Calculated properties

Calculations on the (112̄0) surface of rhombohedral BaSiF₆ (barium hexafluorosilicate) (R3̄m) (14.4 Å thick) with DFT-HSE06 yield a mean distance to the nearest neighbour of 1.830 Å, a distance between the film's outermost nuclei of 13.26 Å and a shortest distance between two atoms of 1.661 Å. With DFT-r2SCAN, we obtain for tetragonal ThAu₂Si₂(100) surface (I4/mmm) (4.3 Å thick) a mean distance to the nearest neighbour of 2.613 Å, a distance between the film's outermost nuclei of 2.518 Å and a shortest distance between two atoms of 2.501 Å. With DFT-r2SCAN, we obtain for tetragonal CaAl₄(100) surface (I4/mmm) (8.6 Å thick) a mean distance to the nearest neighbour of 2.753 Å, a distance between the film's outermost nuclei of 6.890 Å and a shortest distance between two atoms of 2.571 Å. With DFT-r2SCAN, we obtain for tetragonal In₄AlAs₅(100) surface (I4̄) (14.2 Å thick) a mean distance to the nearest neighbour of 2.587 Å, a distance between the film's outermost nuclei of 13.04 Å and a shortest distance between two atoms of 2.470 Å. Calculations on rhombohedral KIBr₂(101̄0) surface (R3̄m) (9.1 Å thick) with DFT-HSE06 yield a mean distance to the nearest neighbour of 2.803 Å, a distance between the film's outermost nuclei of 9.733 Å and a shortest distance between two atoms of 2.599 Å. With DFT-PBEsol, we obtain for a (100)-oriented film of BaPt₂Ga₂ (roughly 9 Å in thickness, outermost Ga sites occupied by Sn) a mean distance to the nearest neighbour of 2.652 Å, a height between the outermost atoms of 7.473 Å and a distance from a replaced site to the nearest atom of the rest of the film of 2.618 Å. With DFT-HSE06, we obtain for monoclinic In₅P₄Sb(010) surface (Cm) (8.5 Å thick) a mean distance to the nearest neighbour of 2.557 Å, a distance between the film's outermost nuclei of 7.472 Å and a shortest distance between two atoms of 2.514 Å. With DFT-PBEsol, we obtain for tetragonal MnFeCoPd(110) surface (P4mm) (7.7 Å thick) a mean distance to the nearest neighbour of 2.416 Å, a distance between the film's outermost nuclei of 6.124 Å and a shortest distance between two atoms of 2.266 Å. Calculations on rhombohedral Ge₂STe(112̄0) surface (R3m) (6.0 Å thick) with DFT-PBEsol yield a mean distance to the nearest neighbour of 2.486 Å, a distance between the film's outermost nuclei of 4.159 Å and a shortest distance between two atoms of 2.231 Å. Calculations on tetragonal Y₅RuCu₄(110) surface (P4/mmm) (9.6 Å thick) with DFT-r2SCAN yield a mean distance to the nearest neighbour of 2.818 Å, a distance between the film's outermost nuclei of 7.553 Å and a shortest distance between two atoms of 2.760 Å. With DFT-r2SCAN, we obtain for tetragonal Ti₂RuNi₂Al₅(110) surface (P4/mmm) (4.1 Å thick) a mean distance to the nearest neighbour of 2.520 Å, a distance between the film's outermost nuclei of 2.200 Å and a shortest distance between two atoms of 2.415 Å. Calculations on the (110) surface of CrNiN2 (I-42d) (9.1 Å film) with DFT-PBEsol yield a mean distance to the nearest neighbour of 1.788 Å, a distance between the film's outermost nuclei of 7.839 Å and a shortest distance between two atoms of 1.659 Å.